DFT results

rhombohedral Au3Rh3Ac4Y5 (space group R3); r²SCAN; volume: 28.1 Å³/atom